Simulation summary

At the PBEsol level, Sn substituting for Ga (4-fold site) in Sr2Pt4Ga3Bi in C222 (1 in 9) shows a substitution energy of 0.04 eV.

According to HSE06, Ca6Sn2O in P-3m1 has a mean electron mass of 0.21 m_e.

According to BEEF-vdW, Si on the As site in ordered In0.5Ga0.5As0.5Sb0.5 in P4mm (1-in-8 replacement) has a density of states within about 0.4 eV of the Fermi level of 0.407 states/eV per atom.

At the rev-vdW-DF2 level, a (101)-oriented surface of Sr2BiF2 in I4/mmm (thickness t = 15.5 Å) (remark: doubtful: it includes the strain energy of another functional's geometry) shows a surface energy of 0.72 J/m2.

According to PBEsol, Mn on the Fe site in LiFeAl2O6 in C2/m (1-in-5 replacement) (remark: not the ground state; doubtful: two programs disagree under PBEsol) has a substitution energy of -0.80 eV.

According to r2SCAN, B on the C site in Ti4AuZnC2 in P-6m2 (1-in-8 replacement) has a density of states within about 0.4 eV of the Fermi level of 0.659 states/eV per atom.

According to HSE06, PdPt3Ni6 in Pm (remark: doubtful: it includes the strain energy of another functional's geometry) has an energy of mixing from Pt2Ni3 and Pd2Ni3 in the Pm structure of -7.423 meV/atom.

According to rev-vdW-DF2, the (001) surface of Ni3GeSi2 in P21/m (7.9 Å film) has a work function of 4.86 eV.